First-principles data

compound, space group, case, functional, remark, result
HfZrTiS4Se2, "Cm, No. 8", -, PET-MAD-S 1.6 (machine-learned potential), doubtful: it includes the strain energy of another functional's geometry, energy of formation -1.6 eV per atom
TiGe3O8, "P2/m, No. 10", "neutral point defect v_Ge (site 1 of 2), 48-atom host supercell, chemical potentials taken from the elemental phases", DFT (LDA), doubtful: it includes the strain energy of another functional's geometry, defect formation energy 12.3 eV
(001) ScCr2Te4 surface, "C2/m, No. 12", d_slab = 12.2 Å, DFT-PBEsol, -, density of states within about 0.2 eV of the Fermi level 0.574 states/eV per atom; spin polarisation near the Fermi level 57.46 %; largest spin moment on one atom 3.443 μB
Ti2PBi, P63/mmc, "neutral H interstitial, 32-atom cell", r2SCAN+D3(BJ)+SOC, -, density of states within about 0.4 eV of the Fermi level 0.474 states/eV per atom
NaO2Cl, C2/c, "(010) surface, 12.9 Å film", DFT-r2SCAN, -, calculated smallest direct gap 2.869 eV
(11-20) UHg2 surface, "P6/mmm, No. 191", d_slab = 12.7 Å, TASK, doubtful, work function 3.3 eV
Sr3Cr2O8, "R-3m, No. 166", "neutral point defect N_i, 26-atom host supercell, chemical potentials taken from the elemental phases", r2SCAN+rVV10, doubtful: it includes the strain energy of another functional's geometry, defect formation energy 6.7 eV
(010) BaScAuS3 surface, "P21/m, No. 11", d_slab = 9.8 Å, r2SCAN+rVV10, -, calculated smallest direct gap 1.459 eV
Rb4CdP2, "R-3m, No. 166", -, N12-SX, -, volume 40 Å³ per atom
SrZnAsF, "P4/nmm, No. 129", -, DFT-HSE06, -, lattice constant a 4.116 Å; lattice constant c 9.176 Å; density 5.274 g/cm³; mean distance to the nearest neighbour 2.531 Å; shortest distance between two atoms 2.491 Å
(010) In4GaAs4Sb surface, "Imm2, No. 44", d_slab = 8.6 Å, DFT-PBEsol, -, electron affinity 4.1 eV
VSiSb, "P4/nmm, No. 129", "point defect Nb_V, 1-in-8 replacement", DFT-HSE06, -, substitution energy -0.3 eV
Zr4CoGa, "P4/mcc, No. 124", "neutral point defect v_Co, 24-atom host supercell, chemical potentials taken from the elemental phases", DFT (LDA), doubtful: it includes the strain energy of another functional's geometry, defect formation energy 2.2 eV
RbAg3Se2, "P-3m1, No. 164", "point defect S_Se, 1-in-12 replacement", B3LYP, -, calculated widest gap near the Fermi level 2.966 eV; calculated gap between filled and empty levels 2.966 eV
TiSn2PtS8, P2/m, -, OFR2, -, density of states within about 0.4 eV of the Fermi level 0.198 states/eV per atom
Zr3RhNi2Ga3, P-62m, "(10-10) surface, 17.9 Å film", r2SCAN+rVV10, -, density of states within about 0.2 eV of the Fermi level 0.624 states/eV per atom
ZnCrAlS4, Imma, "neutral Al-on-Zn antisite, 28-atom cell", DFT-r2SCAN, "doubtful: the moment doesn't fit the electron count, so bands are partly filled on this k-mesh", net spin moment of the cell 12.89 μB; largest spin moment on one atom 3.050 μB
Li2NiO2, -, "(0001) thin film, ca. 10 Å thick, outermost lithium exchanged for silver", DFT-r2SCAN, -, work function 4.7 eV
(11-20) Y4Ag2InGa surface, "R-3m, No. 166", d_slab = 10.2 Å, DFT-r2SCAN, -, surface energy 1.1 J/m²
CaZnSbH, "R3m, No. 160", -, DFT-r2SCAN, -, energy of formation -0.6 eV per atom
CoGe2, "I4/mcm, No. 140", -, DFT-PBEsol, -, energy of formation -0.2 eV per atom
MnSb2S4, "P-1, No. 2", -, MS2, not the ground state, largest spin moment on one atom 4.361 μB
Na2ScSbSe3S, "Pm, No. 6", -, PET-OMat-S+D3(BJ) (machine-learned potential), -, transverse speed of sound in a polycrystal 2.585 km/s; elastic Debye temperature 300.2 K
SrPdSb, -, "(11-20) thin film, roughly 9 angstroms thick, using the ordered phase's crystallographic axes", DFT (LDA), -, density of states within about 0.2 eV of the Fermi level 0.715 states/eV per atom